Simulation summary

| crystal | case | theory | remark | result |
|---|---|---|---|---|
| an isolated pair of neutral Li and Zr atoms | lowest electronic state found, relative to the separate atoms | scalar-relativistic CCSD(T) | not checked against measurements | E_int at R = 1.4 Å 5.855 eV; E_int at R = 1.5 Å 4.031 eV; E_int at R = 1.6 Å 2.867 eV; E_int at R = 1.8 Å 1.504 eV; E_int at R = 2 Å 0.490 eV; E_int at R = 2.2 Å -0.137 eV |
| free pair of neutral hydrogen and germanium atoms | pair energy minus the sum of the isolated-atom energies, lowest state found | scalar-relativistic PBE0 | not checked against measurements | E_int at R = 0.6 Å 43.25 eV; E_int at R = 0.7 Å 25.89 eV; E_int at R = 0.8 Å 14.97 eV; E_int at R = 0.9 Å 8.021 eV; E_int at R = 1 Å 3.599 eV; E_int at R = 1.1 Å 0.812 eV |
| free pair of neutral aluminum and cobalt atoms | pair energy minus the sum of the isolated-atom energies, lowest state found | scalar-relativistic Hartree-Fock | not checked against measurements | E_int at R = 1 Å 58.76 eV; E_int at R = 1.1 Å 38.30 eV; E_int at R = 1.2 Å 25.67 eV; E_int at R = 1.3 Å 17.87 eV; E_int at R = 1.4 Å 12.81 eV; E_int at R = 1.5 Å 9.300 eV |
| free pair of neutral potassium and strontium atoms | pair energy minus the sum of the isolated-atom energies, lowest state found | scalar-relativistic ωB97M-V | not checked against measurements | E_int at R = 0.25 Å 7884.0 eV; E_int at R = 0.3 Å 5169.2 eV; E_int at R = 0.35 Å 3599.3 eV; E_int at R = 0.4 Å 2564.7 eV; E_int at R = 0.45 Å 1818.6 eV; E_int at R = 0.5 Å 1327.1 eV |
| an isolated pair of neutral H and Re atoms | lowest electronic state found, relative to the separate atoms | scalar-relativistic PBE0 | not checked against measurements | E_int at R = 0.07 Å 8175.0 eV; E_int at R = 0.1 Å 4657.3 eV; E_int at R = 0.125 Å 3190.2 eV; E_int at R = 0.15 Å 2286.2 eV; E_int at R = 0.2 Å 1272.0 eV; E_int at R = 0.25 Å 771.9 eV |
| an isolated pair of neutral Pd and Bi atoms | lowest electronic state found, relative to the separate atoms | scalar-relativistic ωB97M-V | not checked against measurements; lacks spin-orbit coupling, which matters here | E_int at R = 2 Å 2.156 eV; E_int at R = 2.2 Å -0.224 eV; E_int at R = 2.4 Å -1.068 eV |
| an isolated pair of neutral Be and Mg atoms | lowest electronic state found, relative to the separate atoms | scalar-relativistic CCSD(T) | not checked against measurements | E_int at R = 0.6 Å 102.3 eV; E_int at R = 0.7 Å 63.04 eV; E_int at R = 1.5 Å 6.347 eV; E_int at R = 1.6 Å 4.915 eV; E_int at R = 1.8 Å 2.993 eV; E_int at R = 2 Å 1.620 eV |
| an isolated pair of neutral Ne and Nb atoms | lowest electronic state found, relative to the separate atoms | scalar-relativistic r2SCAN | not checked against measurements | E_int at R = 1.1 Å 45.00 eV; E_int at R = 1.2 Å 30.42 eV; E_int at R = 1.3 Å 20.32 eV; E_int at R = 1.4 Å 13.33 eV; E_int at R = 1.5 Å 8.466 eV; E_int at R = 1.6 Å 5.300 eV |
| free pair of neutral technetium and lanthanum atoms | pair energy minus the sum of the isolated-atom energies, lowest state found | scalar-relativistic ωB97M-V | not checked against measurements | E_int at R = 0.8 Å 648.2 eV; E_int at R = 0.9 Å 408.0 eV; E_int at R = 1 Å 254.9 eV; E_int at R = 1.1 Å 157.2 eV; E_int at R = 1.2 Å 95.53 eV; E_int at R = 1.3 Å 56.95 eV |
| free pair of neutral boron and lanthanum atoms | pair energy minus the sum of the isolated-atom energies, lowest state found | scalar-relativistic MP2 | not checked against measurements | E_int at R = 0.45 Å 807.6 eV; E_int at R = 0.6 Å 347.2 eV; E_int at R = 0.7 Å 211.1 eV; E_int at R = 0.8 Å 134.3 eV; E_int at R = 0.9 Å 87.06 eV; E_int at R = 1 Å 55.75 eV |
| free pair of neutral hydrogen and neon atoms | pair energy minus the sum of the isolated-atom energies, lowest state found | scalar-relativistic ωB97M-V | not checked against measurements | E_int at R = 0.6 Å 13.96 eV; E_int at R = 0.7 Å 8.712 eV; E_int at R = 0.8 Å 6.045 eV; E_int at R = 0.9 Å 4.479 eV; E_int at R = 1 Å 3.404 eV; E_int at R = 1.1 Å 2.592 eV |
| free pair of neutral rubidium and strontium atoms | pair energy minus the sum of the isolated-atom energies, lowest state found | scalar-relativistic LDA | not checked against measurements | E_int at R = 1.3 Å 68.74 eV; E_int at R = 1.4 Å 48.75 eV; E_int at R = 1.5 Å 34.96 eV; E_int at R = 1.6 Å 25.30 eV; E_int at R = 1.8 Å 13.52 eV; E_int at R = 2 Å 7.490 eV |
| free pair of neutral silicon and lanthanum atoms | pair energy minus the sum of the isolated-atom energies, lowest state found | scalar-relativistic LDA | not checked against measurements | E_int at R = 1.2 Å 66.49 eV; E_int at R = 1.3 Å 43.82 eV; E_int at R = 1.4 Å 28.05 eV; E_int at R = 1.5 Å 17.15 eV; E_int at R = 1.6 Å 9.839 eV; E_int at R = 1.8 Å 1.720 eV |
| free pair of neutral fluorine and mercury atoms | pair energy minus the sum of the isolated-atom energies, lowest state found | scalar-relativistic CCSD(T) | not checked against measurements | E_int at R = 2 Å -1.317 eV |
| free pair of neutral krypton and bismuth atoms | pair energy minus the sum of the isolated-atom energies, lowest state found | scalar-relativistic Hartree-Fock | not checked against measurements | E_int at R = 0.35 Å 10213.9 eV; E_int at R = 0.4 Å 7065.1 eV; E_int at R = 0.45 Å 4976.3 eV; E_int at R = 0.5 Å 3556.3 eV; E_int at R = 0.6 Å 1949.7 eV; E_int at R = 0.7 Å 1154.6 eV |
| an isolated pair of neutral Ga and Ru atoms | lowest electronic state found, relative to the separate atoms | scalar-relativistic PBE0 | not checked against measurements | E_int at R = 1.3 Å 36.16 eV; E_int at R = 1.4 Å 22.41 eV; E_int at R = 1.5 Å 13.27 eV; E_int at R = 1.6 Å 7.255 eV; E_int at R = 1.8 Å 1.082 eV; E_int at R = 2 Å -1.177 eV |